First-principles data

hexagonal PrH3O3; HSEsol; largest local spin magnetic moment μ_spin: 1.904 Bohr magnetons
YMn3Co intermetallic (space group R-3m); DFT-PBE; largest local spin magnetic moment μ_spin: 3.850 Bohr magnetons
MnPTe3, 2D form; HSEsol; largest local spin magnetic moment μ_spin: 1.274 Bohr magnetons
silver chromium tantalum oxide Ag2Cr3TaO8 (space group P6_3mc); DFT-r2SCAN; largest local spin magnetic moment μ_spin: 2.940 Bohr magnetons